{"formula": "amorphous mixed oxide of indium, gallium and zinc in the atomic proportions 3:1:1", "case": "O atom (bonded to 3 In at 2.03 to 2.11 Å), defect-free, quenched sample 3", "xc": "r²SCAN with semicore states", "remark": "such values missed their lab check; a learned potential made the glass", "¹⁷O C_Q [MHz]": 5.02}
{"formula": "H2SO4-assisted hydrolysis of the Si–O bond in the SiO2 cluster model Si(OSiH3)2(OH)-OSiH3 in aqueous solution", "case": "3 further explicit waters, etchant at 1 mol/L, its parts already together, associative path", "xc": "ωB97M-V/SMD//B3LYP-D4", "remark": "this method missed its lab check", "gas-phase electronic energy component of the Gibbs free energy of activation at 25 °C [kJ/mol]": -30.1, "solvation part of ΔG_act (continuum model, T = 25 °C) [kJ/mol]": 39.6, "zero-point energy contribution to the Gibbs free energy of activation at 25 °C [kJ/mol]": 2.2, "thermal enthalpy correction to ΔG‡ (excluding ZPE) at 25 °C [kJ/mol]": -3.4, "entropic contribution (−TΔS‡) to the Gibbs free energy of activation at 25 °C [kJ/mol]": 65.3}
{"formula": "AlN(10-10), with one F on each top Al and one H on each top N, after replacing 2.2 N per nm² by 3 F each", "case": "removal of one surface atom as AlF3(g), 0.93 nm² cell", "xc": "HSE06//r²SCAN+rVV10", "remark": "not checked against measurements; a rebuilt layer, which a real surface needn't reach; an upper bound", "energy cost of removal at the easiest site found, with any ligands abstracted from the surface [eV]": 1.81}
{"formula": "gas-phase reaction TaF4(NHMe) → TaHF4 + HN=CH2", "xc": "CCSD(T)//PBE0-D3(BJ)", "remark": "not checked against measurements", "298 K reaction enthalpy [kJ/mol]": 231.7}